Formula, System, Theory, Remark, Average reaction energy from zero to this coverage [eV]
"bare ZrN(100) following fluorine adsorption, 2.4 × 10¹⁴ cm⁻² F added", "reaction HF(g) → F(surface) + 1/2 H2(g), 0.84 nm² cell", RPBE//r2SCAN+rVV10, not checked against measurements, -2.01